Simulation summary

[r²SCAN+rVV10] hydroxylated monoclinic ZrO2(-111), with 4.5 bridging OH per nm², surface O atom (bonded to 2 Zr; accepting an H bond from N; 0.4 Å below the adsorbate-free surface's top heavy atom) beside reacted Hf(NEtMe)4 (turned into C12H33HfN4 (with H from the slab, on O and Zr)), coverage 0.75 per nm² (remark: other products may be lower): shortest O-Zr bond distance = 1.99 angstrom, maximum O–Zr bond length = 2.03 angstrom, H···A hydrogen-bond length (accepted from N) = 1.67 angstrom